DFT results

Calculations on PaVO$_{5}$ [No. 57] (element: O, hole: whole) with r2SCAN, with a whole hole yield a first inflection of the O K edge with a whole hole of 529.7 eV, a first peak of the O K edge with a whole hole of 531.2 eV, a cross-section at the first peak of the O K edge with a whole hole of 0.895 Mb and a tallest peak of the O K edge with a whole hole of 531.2 eV.